Within rev-vdW-DF2, the band of the O-H stretch of weakly hydrogen-bonded OH bonded to Si (2 modes per cell) at the reacting site before the step O-HfCl3* + H2O → O-HfCl2(OH)* + HCl (earlier: HfCl4 binds at O-H and loses Cl as HCl) on hydroxylated α-cristobalite SiO2(101) (single silanols, 4.9 OH/nm²) (cell area 1.6 nm²) is found to have a mean length of the stretching bonds of 0.974 Å.
Within r2SCAN, a tin dopant on a hafnium site in monoclinic HfO2 [P21/c] (spin-polarized, total moment 1 μB at charge state -1 and 0 μB at charge state -2) (remark: one charge is never the lowest (negative U); such values missed their lab check) is found to have a relaxation energy (charge -1, from the geometry of charge -2) of 1.10 eV, a Huang Rhys factor (charge -1, from the geometry of charge -2) of 23, an effective phonon energy (charge -1, along the -1/-2 configuration coordinate) of 42 meV, a relaxation energy (charge -2, from the geometry of charge -1) of 0.99 eV, a Huang Rhys factor (charge -2, from the geometry of charge -1) of 21 and an effective phonon energy (charge -2, along the -1/-2 configuration coordinate) of 40 meV.